Within DFT (r2SCAN), half-Heusler lithium zinc phosphide is found to have a calculated minimum direct band gap of 2.14 eV. Within LC-ωPBE, chalcopyrite silver aluminum selenide (on the r2SCAN structure) is found to have a calculated minimum direct band gap of 7.00 eV. In the lab, AgAlSe2 (I-42d) shows a band gap of 2.55 eV (chalcopyrite). Within HSEsol, Co3S4 (space group Fd-3m) is found to have a calculated minimum direct band gap of 2.07 eV. Within B3LYP, Ag2VI3O11 (space group Pbca) is found to have a calculated minimum direct band gap of 3.03 eV.